We ran PET-MAD-S 1.6+D3(BJ) (machine-learned potential) on Al2NP (space group R3m) (+1.6% biaxial strain in the (10-10) plane) and found that its volume per atom is 15.0 Å³/atom. We ran PET-OMat-S (machine-learned potential) on MgTiTe2 (space group P63/mmc, hexagonal) (lattice parameters set to MgZrTe2 values) and found that its second-order elastic constant C44 is 29.83 GPa, its Poisson's ratio (Hill) is 0.235, its longitudinal wave speed cL in a polycrystal is 3.854 km/s, its transverse sound velocity vt of the polycrystalline aggregate is 2.268 km/s and its θD^el is 254.9 K.